First-principles data

| formula | symmetry | case | functional | remark | result |
|---|---|---|---|---|---|
| rhombohedral BNbSe | R-3m | - | rev-vdW-DF2 | doubtful: it includes the strain energy of another functional's geometry | ΔH<sub>f</sub> -0.83 eV per atom |
| monoclinic Ag<sub>2</sub>HgS<sub>3</sub>SeSn | Pm | - | DFT (LDA) | doubtful: it includes the strain energy of another functional's geometry | ΔH<sub>f</sub> -0.20 eV per atom |
| orthorhombic Ag<sub>2</sub>CuPS<sub>4</sub> | Ama2 | - | hybrid DFT (HSE06) | - | density 4.497 g/cm^3; ⟨d<sub>NN</sub>⟩ 2.210 Å; a 7.926 Å; lattice parameter b 8.032 Å; c-axis lattice parameter 10.17 Å |
| monoclinic ordered KBr<sub>0.8</sub>I<sub>0.2</sub> | C2/m | - | DFT (r2SCAN) | - | average distance from the K site to its 6 nearest neighbors 3.355 Å |
| monoclinic Cs<sub>2</sub>S<sub>3</sub>Si | C2/m | +2% axial strain in the [100] direction | EV93 | doubtful | reciprocal of the direction-averaged inverse hole effective mass 2.922 m_0 |
| rhombohedral FeO<sub>6</sub>Rb<sub>2</sub>Se<sub>2</sub> | R-3m | - | DFT (r2SCAN) | without LO-TO splitting | maximum zone-center phonon frequency (no LO-TO splitting) 787 cm⁻¹ |
| tetragonal Au<sub>6</sub>TiZn | P4/mmm | - | DFT (LDA) | - | net magnetization 0.00 Bohr magnetons per atom |
| MgIrNiGa | F-43m | - | HSEsol | - | mean density of states in a window of roughly ±0.2 eV centred on E<sub>F</sub> 0.317 states/eV per atom; average band velocity magnitude at E<sub>F</sub> 7.493 10⁵ m/s |
| orthorhombic B<sub>4</sub>La<sub>2</sub>Ni<sub>4</sub>Rh | Fmmm | - | mBEEF | - | mean density of states in a window of roughly ±0.4 eV centred on E<sub>F</sub> 0.530 states/eV per atom |
| rhombohedral InO<sub>4</sub>ScZn | R3m | (0001)-plane biaxial strain: +1% | DFT (PBEsol) | - | atomic volume 12.7 A^3/atom |
| monoclinic Cu<sub>2</sub>Ga<sub>4</sub>In | C2/m | (100)-plane biaxial strain: +1.5% | SOGGA | - | mean density of states in a window of roughly ±0.2 eV centred on E<sub>F</sub> 0.354 states/eV per atom; average in-plane stress (tensile positive) 1.131 GPa |
| Tl3AgH4 | Imm2 | - | HLE16 | - | reciprocal of the direction-averaged inverse hole effective mass 0.477 m_0 |